Calculated properties

F-43m VFeSb (100)/Pm-3m Mg₃NF₃ (100) junction by r²SCAN+rVV10 with HSE06 band edges -> ΔEv (VFeSb relative to Mg₃NF₃) 2.20 eV, ΔEc (VFeSb relative to Mg₃NF₃) -1.83 eV
P4/mmm Ba2Nb5O9(001) on Cmcm V2B3(010) by r²SCAN+rVV10 -> work of separation W_sep 4.57 J/m2, minimum interfacial distance 1.98 Å, Φ(Ba₂Nb₅O₉) − Φ(V₂B₃) -0.88 eV
a-Ca₀.₈Si₀.₂O₁.₂/ML WSe₂ by dielectric-dependent PBE0 (remark: a learned potential made the glass; this method failed its lab check) -> computed electronic band gap of the insulating layer 5.917 eV
Ru host with Zr solute by r2SCAN -> change in stacking fault energy per unit solute concentration -28.815 mJ/m² per at.%, γSF of the pure metal 702.062 mJ/m², volume change per solute atom 6.850 Å3
R-3m CdCN₂ (01-12)/Pnma NaMgF₃ (010) junction by r²SCAN+rVV10 with HSE06 band edges -> ΔEv (CdCN₂ relative to NaMgF₃) 4.09 eV, ΔEc (CdCN₂ relative to NaMgF₃) -1.92 eV
K (110) on a Sr-terminated orthorhombic perovskite-structured SrZrO₃ (101) substrate by r²SCAN+rVV10 with HSE06 band edges -> barrier height ΦBn 1.24 eV
Fm-3m SrF₂ (111) on Pm-3m RuAl (111) by r²SCAN+rVV10 (remark: this method missed its lab check) -> film material's bulk k-value (static, out-of-plane) 6.49, bulk electronic dielectric constant of the film material normal to the interface 2.18
H interstitial at the MoSi₂(001)/Si(110) interface, 1.59×10¹⁴ cm⁻² by r2SCAN (remark: an idealized interface; this method failed its lab check) -> change in n-type Schottky barrier height (doped − undoped) -0.02 eV
ErAs/diamond (111) contact by r²SCAN with HSE06 band edges (remark: this method failed its lab check; 4f levels left out) -> barrier height ΦBn 3.86 eV, barrier height ΦBp 1.44 eV
Pnma GeS (001)/P4₁2₁2 SiO₂ (001) junction by r²SCAN+rVV10 with HSE06 band edges -> ΔEv (GeS relative to SiO₂) 4.10 eV, ΔEc (GeS relative to SiO₂) -1.77 eV
Pm-3m TbHg (100) on I-42m Cu₂ZnGeS₄ (001) by r²SCAN+rVV10 -> minimum interfacial distance 2.66 Å, interface dipole barrier -1.48 eV
Al0.875Ga0.125As/Ge0.875Sn0.125 on Ge(110) by HSE06 + SOC -> ΔEv (Al₀.₈₇₅Ga₀.₁₂₅As relative to Ge₀.₈₇₅Sn₀.₁₂₅) -1.434 eV, computed band gap of Al₀.₈₇₅Ga₀.₁₂₅As 1.959 eV, computed band gap of Ge₀.₈₇₅Sn₀.₁₂₅ 0.266 eV
P-4m2 AlInAs2(100) [zincblende (110)] on F-43m CdSe(110) by r²SCAN+rVV10 -> ideal work of separation 1.38 J/m2, minimum distance across the interface 2.45 Å, interface dipole potential step 0.14 eV
P6₃/mmc Ti₃Al (0001) on P6₃/mmc Hf₃Al₃C₅ (0001) by r²SCAN+rVV10 -> work of separation W_sep 3.41 J/m2, minimum interfacial distance 2.58 Å, Φ(Ti₃Al) − Φ(Hf₃Al₃C₅) 1.09 eV
interfacial gallium impurity on germanium lattice sites, NiGe(010) on Ge(001), 1.55×10¹⁴ cm⁻² by HSE06 (remark: an idealized interface; the same calculation in r2SCAN failed its lab check) -> relative energy when substituting for Ge in the bulk-like region of Ge (main interface site = 0) 0.80 eV, energy difference ΔE (substitutional site in the 3rd Ge atomic plane minus main interfacial site) 0.52 eV, relative energy (Ge site in the 2nd atomic layer of NiGe vs. main interface site) 0.00 eV, energy relative to the main interface site (Ge site, third atomic layer of NiGe) 0.00 eV, E(Ge site, bulk NiGe) − E(main interface site) 0.14 eV
P6₃/mmc Nd (0001) on P2₁3 CoSi (100) by r²SCAN+rVV10 -> work of separation W_sep 3.39 J/m2, minimum interfacial distance 2.62 Å, Φ(Nd) − Φ(CoSi) -1.28 eV
a-ZrO₂–crystalline HfWN₂ interface by r²SCAN with HSE06 band edges (remark: a learned potential made the glass; doubtful) -> barrier height ΦBp 3.583 eV
Nb₃Ga₂/N-terminated diamond (110) contact by r2SCAN -> specific interfacial energy 5.91 J/m2
Ta/ZnTe (110) contact by r2SCAN -> specific interfacial energy 0.99 J/m2
Pm-3m YZn(111) on I41/amd Mg2NF(100) by r²SCAN+rVV10 with HSE06 band edges (remark: this method failed a lab check: a barrier's change between two metals on one substrate) -> barrier height ΦBn 0.78 eV, barrier height ΦBp 2.90 eV
Cd (0001) on an Al₂O₃ (100) (β-gallia type) substrate by r²SCAN+rVV10 (remark: this method failed a lab check: a work of adhesion's change between two substrates) -> work of separation W_sep 0.41 J/m2, Wad (capped at 2γ_metal) 0.41 J/m2, wetting angle 97 °
P4/nmm LaOCl (001)/P4₂/m PdS (001) junction by r²SCAN+rVV10 with HSE06 band edges -> ΔEv (LaOCl relative to PdS) -2.43 eV, ΔEc (LaOCl relative to PdS) 2.29 eV
a-B₀.₈Sc₀.₂O₁.₅/4H-SiC by r2SCAN (remark: a learned potential made the glass) -> density ρ of the insulating film 2.054 g cm⁻³, optical dielectric constant of the insulator 2.388
CoSi₂ (110)/ML MoS₂ by r²SCAN+rVV10 -> unrelaxed W_sep 0.569 J/m2, interface distance d 2.506 Å, contact work function 5.012 eV, vacuum-level shift ΔE_vac upon sheet adsorption -0.231 eV
I-42d ZnSnSb₂ (100)/I-42d CuAlTe₂ (001) junction, coincidence cell 2 by HSE06 (remark: not checked against measurements) -> ΔEv (ZnSnSb₂ relative to CuAlTe₂) 0.32 eV, ΔEc (ZnSnSb₂ relative to CuAlTe₂) -1.43 eV
ErPt₂/diamond (001) contact by r2SCAN -> specific interfacial energy 4.13 J/m2
NiAs/O-terminated diamond (111) contact by r2SCAN -> specific interfacial energy -1.63 J/m2
interfacial carbon impurity on silicon lattice sites, NiSi(100) on Si(111), 1.3×10¹⁴ cm⁻² by r2SCAN (remark: another sort of site lies lower; the contact is strongly strained; an idealized interface; this method failed its lab check) -> dopant segregation energy (interface minus Si bulk) -0.33 eV, dopant energy at the interface relative to that in bulk NiSi -2.27 eV, partition energy in NiSi relative to Si 1.94 eV
BaHfₓSn₁₋ₓO₃ (x = 0.25)/BaSnO₃ heterojunction on a (001) BaHf₀.₂₅Sn₀.₇₅O₃ substrate by a dielectric-dependent hybrid + SOC (remark: this method failed a lab check: barrier for electrons) -> ΔEc (BaSnO₃ relative to BaHf₀.₂₅Sn₀.₇₅O₃) -1.530 eV
P-1 HfZrO₄ (001) [baddeleyite (001)] on Fm-3m HfO₂ (110) by r²SCAN+rVV10 -> work of separation W_sep 2.25 J/m2, minimum interfacial distance 1.93 Å, interface dipole barrier 1.56 eV
a-Dy₀.₆Hf₀.₄O₁.₇/SiGe₃ by dielectric-dependent PBE0 (remark: a learned potential made the glass; this method failed its lab check; 4f levels left out) -> computed electronic band gap of the insulating layer 6.062 eV
Cmcm Sr2Ta2O7(010) on P63/mmc TlInS2(10-12) by r²SCAN+rVV10 with HSE06 band edges -> ΔEv (Sr₂Ta₂O₇ relative to TlInS₂) -1.68 eV, ΔEc (Sr₂Ta₂O₇ relative to TlInS₂) 1.89 eV